HISS gives the carbon interstitial (C_i) in the vicinity of the SiO<sub>2</sub>–4H-SiC(1-100) interface (2.4 Å into the 4H-SiC from interface 1, bonded to 1 C + 2 Si at charge +2, bonded to 1 C + 3 Si at charge -2) (remark: one site in one model; the defect moves or rebonds away from this site; its depth differs with its charge; the same calculation in HSE06 missed its lab check) a Fermi level above the 4H-SiC VBM at which charge states +1 and 0 have equal formation energy of 1.76 eV and a Fermi level above the 4H-SiC VBM at which charge states 0 and -1 have equal formation energy of 2.83 eV.